Calculated properties

| Compound | Symmetry | Functional | Result |
|---|---|---|---|
| orthorhombic IrCuC4 (iridium copper carbide) | Cmmm | HSE06 | theoretical E_g 0.00 eV |
| Na6H2ClF3 | Cm | r2SCAN+D3(BJ) | cell volume per atom 14.0 Å3/atom |